Calculated properties

trigonal scandium(III) sulfide [P-3m1], nanosheet, 1-layer slab
functional: LDA
ionization potential (IP): 7.13 eV

rhombohedral NbV2C2 [R-3m], (11-20) face, 10.5-Å-thick slab
functional: LDA
density of electronic states g(E) within roughly 0.2 eV on either side of the Fermi level: 0.617 states/eV per atom

tetragonal CuMnTe2 [P-4m2], neutral Cu antisite on the Mn site, 32-atom supercell, referenced to the pure elements
functional: optPBE-vdW
remark: doubtful: it includes the strain energy of another functional's geometry
ΔEf: 0.22 eV

SrPtGe [P213], (001) surface, 9.9 Å film
functional: PET-MAD-S 1.6 (machine-learned potential)
specific surface energy: 1.03 J/m^2

orthorhombic CaPtGe [Imm2]
functional: PET-OMAD-S (machine-learned potential)
polycrystalline shear modulus in the Voigt-Reuss-Hill approximation: 41.33 GPa
aggregate Young's modulus Y (VRH): 107.9 GPa
ν_VRH: 0.305
longitudinal sound speed in the polycrystalline material: 4.093 km/s
transverse acoustic velocity vT in polycrystalline form: 2.168 km/s
Debye temperature from elastic wave velocities: 268.6 K

tetragonal Ga4BAs5 [I-4], substitutional Bi on the As site (next to 4 Ga), on 1 of 15 sublattice sites
functional: HSE06
remark: doubtful: it includes the strain energy of another functional's geometry
substitutional energy: 1.56 eV

monoclinic Fe2Pd5 [C2/c], (001) face, 3.5-Å-thick slab
functional: r²SCAN
density of electronic states g(E) within roughly 0.2 eV on either side of the Fermi level: 0.791 states/eV per atom
spin polarization around the Fermi energy: -46.31 %
largest atomic spin magnetic moment: 3.444 μB

orthorhombic Li5NBr2 [Immm], substitutional Te on the Br site, on 1 of 8 sublattice sites
functional: TASK
total spin moment ms of the cell: 1.001 μB
largest atomic spin magnetic moment: 0.236 μB

orthorhombic Ca2MgSbBi [Cmc21], (100) face, 9.4-Å-thick slab
functional: r²SCAN
specific surface energy: 0.82 J/m^2

monoclinic Ti5VPb2O [Cm]
functional: r²SCAN
calculated bandgap energy: 0.00 eV

hexagonal TiMo2TaS8 [P-6m2], substitutional Re on the Mo site, on 1 of 6 sublattice sites
functional: rVV10
density of electronic states g(E) within roughly 0.4 eV on either side of the Fermi level: 0.407 states/eV per atom
spin polarization around the Fermi energy: -3.80 %
largest atomic spin magnetic moment: 0.087 μB

trigonal SrMgAu2Zn2 [P-3m1]
functional: PET-OMAD-S (machine-learned potential)
wavenumber of the lowest-lying optical phonon at the Brillouin zone centre (negative if imaginary): 54.47 1/cm

monoclinic MgHg4Te5 [Cm], substitutional Br on the Te site (site 5 of 5), on 1 of 15 sublattice sites
functional: MS1
remark: doubtful: it includes the strain energy of another functional's geometry
substitutional energy: -0.34 eV

monoclinic manganese pyroarsenate [C2/m], (110) face, 15.7-Å-thick slab
functional: r²SCAN+rVV10
remark: not the ground state
conduction band minimum below the vacuum level: 4.19 eV

LiGaSi [F-43m], (110) surface, 4.1 Å film
functional: PBEsol
specific surface energy: 0.85 J/m^2

Ca2YAg [P4mm], neutral Y vacancy, 32-atom cell, from the pure elements
functional: r²SCAN
ΔEf: 1.20 eV

orthorhombic Pd2Au12AlIn [Cmmm]
functional: WC
density of electronic states g(E) within roughly 0.4 eV on either side of the Fermi level: 0.337 states/eV per atom

monoclinic Mo4Ru6CoNi [Cm]
functional: PBEsol
mean atomic volume: 13.5 A^3/atom

monoclinic ScSbSe2Te [Cm], nanosheet, 3-layer stack
functional: LDA
remark: doubtful
work function: 4.80 eV

CrIrGa2 [Fm-3m], (110) surface, 6.4 Å film
functional: LDA
work function: 4.90 eV

monoclinic Ge3Sn3Pb2 [C2]
functional: SevenNet-l3i5 (machine-learned potential)
mean atomic volume: 33.2 A^3/atom

cubic Ta3Al2C [P4132]
functional: N12
calculated E_gap (HOMO-LUMO): 0.000 eV

tetragonal sodium tetrathiotantalate [I-42m], (100) face, 6.2-Å-thick slab
functional: HISS
remark: doubtful: it includes the strain energy of another functional's geometry
specific surface energy: 0.21 J/m^2

orthorhombic Ca2Ti2S5O [Fmm2]
functional: PBEsol
remark: doubtful: the cell and its end members may not have kept one structure
enthalpy of mixing ΔH_mix from the I4/mcm end members CaTiO3 and CaTiS3: 49.42 meV/atom

tetragonal Mg2Sc2Pd [I4/mmm], neutral Sc antisite on the Pd site, 25 atoms per supercell
functional: rMS-RPBEl
density of electronic states g(E) within roughly 0.4 eV on either side of the Fermi level: 0.833 states/eV per atom

Hf3PdNi2Al3 [P-62m], (10-10) surface, 18.0 Å film
functional: HSE06
density of electronic states g(E) within roughly 0.2 eV on either side of the Fermi level: 0.345 states/eV per atom

monoclinic BaCaSr2Cd4 [Pm]
functional: SOGGA11
remark: doubtful: it includes the strain energy of another functional's geometry
enthalpy of mixing ΔH_mix from the R3m end members BaSrCd2 and CaSrCd2: 9.821 meV/atom

monoclinic Co2AgCu2Al5 [Cm], neutral vacant Al site (6-fold site), 30-atom supercell, referenced to the pure elements
functional: HSE06
remark: doubtful: it includes the strain energy of another functional's geometry
ΔEf: 2.81 eV

HfNi2Si2 [P4/nmm], Zr substituting for Hf, 1 in 8
functional: r²SCAN
substitutional energy: -0.32 eV

cubic potassium hexafluorogermanate [Fm-3m], (110) face, 11.6-Å-thick slab
functional: GAM
conduction band minimum below the vacuum level: 2.19 eV

orthorhombic CaLa2Cu4Si4 [Immm], neutral vacant Cu site (4-fold site), 33-atom supercell, referenced to the pure elements
functional: r²SCAN
ΔEf: 1.35 eV

4H-silicon carbide, neutral Ag interstitial, 72-atom supercell, referenced to the pure elements
functional: N12
remark: doubtful: it includes the strain energy of another functional's geometry
ΔEf: 9.70 eV